Computed values

crystal	space group	theory	remark	result
In2GaAlS6	R3	DFT (PBE)	doubtful: it includes the strain energy of another functional's geometry	formation energy per atom -0.65 eV per atom
ordered CdSe0.25Te0.75	P3m1, No. 156	PW91	-	orientationally averaged effective hole mass (harmonic average) 0.135 m_0